First-principles data

## As1 Ge3 La2 Pt4 in P-4m2
DFT-r2SCAN results
La-5d N(E_F) per eV per La atom: 0.80
La-4f N(E_F) per eV per La atom: 0.13
Pt-5d N(E_F) per eV per Pt atom: 0.40
Ge-4s N(E_F) per eV per Ge atom: 0.074
Ge-4p N(E_F) per eV per Ge atom: 0.50
As-4s N(E_F) per eV per As atom: 0.12